Calculated properties

Formula  Case  Method  Remark  Energy (enthalpy) relative to AcBbA BcCaB stacking [meV per unit cell]
bilayer of α-In2Se3 (fourfold side down) on α-In2Se3 (fourfold side up) midway between AcBbA BcCaB and AcBbA CaAbC stacking  out-of-plane pressure of 2 GPa, stacking labeled bottom to top, anions in uppercase  HSE06-D3(BJ) on r²SCAN+rVV10 geometries  not checked against measurements; a layer's own planes slip at some shifts, so it may keep its form only by symmetry; sensitive to the layer spacing, which this method didn't relax  54.69